| compound | symmetry | functional | spin splitting between the valence band edges [eV] | CBM offset between the two spin channels [eV] |
|---|---|---|---|---|
| monoclinic Cl6 Cr1 K1 Y1 | C2/c | r2SCAN+U+rVV10 | 2.44 | 1.48 |